DFT results

Pd33Se4 in Amm2
functional: r²SCAN+rVV10
remark: the magnetic order is undecided
net magnetic moment: 0.23 μB per atom

Zr₃MgCeN₆ in P2₁/m
functional: r2SCAN
net magnetic moment: 0.00 μB per atom